Simulation summary

| Compound | Space group | System | Method | Result |
|---|---|---|---|---|
| (11-20)-oriented ScHfN2 surface | R-3m | 4.8 Å film | HSE12s | calculated band gap 0.00 eV |
| Au2Al | Pnma | - | SOGGA | electronic density of states near the Fermi level (within about 0.4 eV) 0.226 states/eV per atom |
| (0 1 0)-oriented Pd6Ag5Bi surface | Cmmm | 18.7 Å film | r²SCAN | average nearest-neighbour interatomic distance 2.764 Å; slab thickness between the outermost nuclei 17.47 Å; closest atom–atom distance 2.705 Å |
| (1 0 0)-oriented CdHgOSe surface | Pca2_1 | 10.0 Å film | HSE06 | calculated E_g (direct) 1.243 eV |
| (1 1 0)-oriented Sc2W2C3 surface | C2/m | 9.1 Å film | HSE06 | calculated band gap 0.00 eV |
| CuInSiTe4 | I-4 | Co incorporated on the Cu sublattice, 1 in 5 | LDA | net μ_spin per cell 0.000 μ_B; maximum local spin moment 0.000 μ_B |
| RuAsP | P2/m | neutral missing As atom, 24-atom cell | r²SCAN | avg. 1NN radial relaxation around the defect (+ outward, − inward) 0.104 Å; maximum atomic displacement in the host lattice 0.164 Å |
| SnGeS3 | P2_1/c | 2D sheet, 2 layers | r²SCAN+rVV10 | cleaving energy 0.33 J m⁻² |